First-principles data

Task: estimate the a collision-limit estimate on PBE0-D3(BJ) with Lindemann falloff result for the gas-phase reaction Ru(cod)(CO)3 → Ru(cod)(CO)2 + CO (cod: 1,5-cyclooctadiene) (remark: not checked against measurements).
Answer: log10 of an upper bound on the rate constant in s⁻¹ at 300 °C, in 100 Pa of N2 4.5

Q: What does a collision-limit estimate on CCSD(T)//PBE0-D3(BJ) with Lindemann falloff give for the gas-phase reaction cyclo[CH(CH2CH3)CH2CH2CH2CH2] → cyclo[CH(CH2)CH2CH2CH2CH2] + CH3 (remark: not checked against measurements)?
A: The log10 of an upper bound on the rate constant in s⁻¹ at 300 °C, in 100 Pa of N2 is -14.4.